When a Ga atom (bonded to 4 O at 1.84 to 1.89 Å) in amorphous InGaZnO_x (In/Ga/Zn molar ratio 1/2/1) (sample 4, generated by quenching, no defect introduced) is calculated with r2SCAN (remark: such values missed their lab check; a learned potential made the glass), the ⁷¹Ga NMR quadrupolar coupling parameter C_Q is -16.6 MHz and the asymmetry parameter η of the electric field gradient tensor is 0.62.
We ran r²SCAN on r²SCAN+rVV10 geometries on one H2O molecule in amorphous SiBCN with 8 at.% H (Si28B24N54C8H10 model) (remark: not checked against measurements; the glass is a bond-switching model; for the intact gas, which may also react with the glass; may be too low, as a cell with no path isn't counted; in some cells what the saddle joins is unconfirmed, or the barrier is only a lower bound for its path, or a lower path may be missing, or the gas only turns or shifts at the saddle) and found that its median permeation barrier over 4 cells (highest point on the lowest-barrier path through the glass, relative to the free gas) is 0.46 eV and its activation energy for diffusion, from the most stable site to the top of the easiest path through the glass (median of 4 cells) is 1.40 eV.
When Ga-As bond oxidation in an aqueous medium with H2O2 as the oxidizing agent (GaAs represented by a Ga(OH)2(H2O)-AsH2 cluster) (multistep oxidation in 1 M etchant with 4 extra explicit solvent waters) is calculated with ωB97M-V/C-PCM//B3LYP-D4 (remark: this method missed its lab check; the change with temperature is unreliable; probably too high, as this functional overestimates saddles with a long O-O bond; the metal has fewer neighbors than in many solids, so may react far more easily than its film; the metal may hold too few waters; ωB97M-V's barriers on metals are below measured ones), the log10 of the pseudo-first-order Eyring rate constant per bond in s⁻¹ at 80 °C and 1 mol/L etchant is -5.0.
When the gas-phase reaction Al(N(CH3)2)2(Me-amd) → Al(CH3NCH2)(N(CH3)2)(Me-amd) + H (Me-amd: N,N'-dimethylacetamidinate) is calculated with a collision-limit estimate on ωB97M(2)//PBE0-D3(BJ) with Lindemann falloff (remark: not checked against measurements), the log10 of an upper bound on the rate constant in s⁻¹ at 300 °C, in 100 Pa of N2 is -16.3.
We ran r²SCAN-D4//ωB97X-D3(BJ) on the gas-phase reaction of Co(CH2CHCH2)(CO)2 with Si2H6 giving the oxidative-addition product Co(CH2CHCH2)(SiH3)2(CO)2 (remark: the same calculation in ωB97M-V missed its lab check on activation energies) and found that its activation enthalpy at 298 K relative to the separated reactants on the singlet surface is 22.8 kJ/mol.
When gaseous Mo(O)H (name: hydridooxomolybdenum) is calculated with r²SCAN-D4//ωB97X-D3(BJ) (remark: not checked against measurements; a ground state's spin is unsure), the AEA is 1.28 eV and the first VDE of the corresponding monoanion is 1.32 eV.
We ran r²SCAN+rVV10 on rev-vdW-DF2 geometries on an ordered monolayer of the sulfonic acid C10H5F17O3S (R-SO3H → RSO3* + ½ H2, R = 1H,1H,2H,2H-perfluorodecyl) on clean W(110) (remark: not checked against measurements; a small difference, which magnifies errors) and found that its reaction energy per additional molecule as coverage goes from 2.36 to 2.83 nm⁻² (negative if favourable) is -3.4 eV and its reaction energy per additional molecule as coverage goes from 2.83 to 3.54 nm⁻² (negative if favourable) is -3.9 eV.
We ran non-spin-polarized r²SCAN+rVV10//rev-vdW-DF2 on the reaction SiHN(CH3)2* → N(CH3)2* + SiH* on hexagonal MoSi2(10-11) (remark: the same calculation in rev-vdW-DF2 missed its lab check; these minima needn't be the lowest) and found that its ΔE‡_fwd relative to the local minimum adjoining the TS on the reactant side is 0.284 eV and its intrinsic reverse barrier from the local minimum adjoining the transition state on the product side is 0.764 eV.
When the reaction HCHO* → HCO* + H* on Ru(10-11) is calculated with rev-vdW-DF2, the C-H bond length in the transition state (breaking bond) is 1.53 Å, the TS imaginary mode frequency with a frozen slab (absolute value) is 759 1/cm, the net Bader charge of the adsorbate at the transition state is -0.72 e and the E_ZPE(TS) − E_ZPE(IS) is -0.09 eV.
We ran r²SCAN+rVV10//rev-vdW-DF2 on the step Al(Me-amd)(C2H5)_ad → Al(Me-amd)_ad + C2H5_ad on the Al/Sc-terminated Al3Sc(111) slab (Me-amd: N,N'-dimethylacetamidinate) (remark: this method puts whole depositions too far uphill) and found that its ΔE of reaction with adsorbates at infinite separation is 0.17 eV.
When PtCp adsorbed on Si-terminated PtSi(011) (axes b < a < c) is calculated with optB88-vdW//rev-vdW-DF2 (remark: the same calculation in rev-vdW-DF2 missed its lab check), the E_f [reference phases: Pt(s), CH4(g), H2(g)] is 4.91 eV.
When the association complex formed by MoO2I2 and AlCl3 in the gas phase before they exchange ligands to yield MoO2ClI and AlCl2I (spin singlet) is calculated with PW6B95-D3(BJ)//ωB97X-D3(BJ) (remark: not checked against measurements), the enthalpy change from the free reactants at 298 K is -105.5 kJ/mol.
When the reaction Al* + Hdmae(g) → Al(dmae)* + H* (on O) (dmae = 2-dimethylaminoethoxide) at a top Al atom (originally bonded to 3 O) on bare (0001) surface of α-Al2O3 (periodic surface cell, 1.37 nm² in area) is calculated with HSE06-D3(BJ)//r²SCAN+rVV10 (remark: not checked against measurements), the reaction energy of the ligand's uptake is -3.57 eV.
We ran PBE0-D3(BJ)//ωB97X-D3(BJ) on the gas-phase abstraction Ru(CH2CHCHCH2)(PhEt) + H → Ru(cyclo[C(CHCH3)CHCHCHCHCH])(CH2CHCHCH2) + H2 (PhEt: ethylbenzene) (remark: the same calculation in ωB97M-V missed its lab check on activation energies) and found that its activation enthalpy at 298 K relative to the separated reactants on the doublet surface is 5.7 kJ/mol.
We ran CCSD(T)//PBE0-D3(BJ) on the gas-phase reaction Ta(NEt)(OiPr)3 → Ta(NEt)H(OiPr)2 + Me2CO (remark: not checked against measurements; the saddle lies below the separated products) and found that its enthalpy of activation, ΔH‡, at T = 298 K for one step is 191.7 kJ/mol.
When an H atom (of a hydroxyl; nearest O at 0.964 and 3.01 Å; its O has Ga at 1.88 Å (which has 3 O), In at 2.21 Å (6 O)) at an O vacancy holding two H (charge +2; as one H on metal and a hydroxyl; the missing O was bonded to 1 In, 1 Ga and 1 Zn; nearest metals Ga at 1.8 Å, In at 2.1 Å, Zn at 2.6 Å, Ga at 3.1 Å and Zn at 3.8 Å) in reduced-density amorphous InGaZnO4 (ρ = 4.75 g cm⁻³) is calculated with LAK on r²SCAN geometries (remark: such values missed their lab check, which had only other elements; a learned potential made the glass), the ²H quadrupole coupling constant C_Q is 0.307 MHz and the asymmetry parameter η of the electric field gradient tensor is 0.08.